First-principles data

| compound | symmetry | case | theory | result |
|---|---|---|---|---|
| Ga2InN6Sc2Y | Cm | - | r2SCAN+SOC | V/N 12.5 A^3/atom |
| AsMo3P2 | P-6m2 | - | r2SCAN+SOC | density of states within about 0.2 eV of the Fermi energy 0.409 states/eV per atom |
| ordered Sn0.5Ge0.5 | R-3m | +1% isotropic strain within the (0001) plane | GAM | density of states within about 0.2 eV of the Fermi energy 0.200 states/eV per atom; mean Fermi speed 4.562 10⁵ m/s; energy difference ΔE with respect to the unstrained lattice 1.292 meV per atom; average in-plane stress (tensile positive) 0.734 GPa |
| MoAs | P-6m2 | - | PBEsol | room-temperature resistivity 13.5 micro-ohm cm |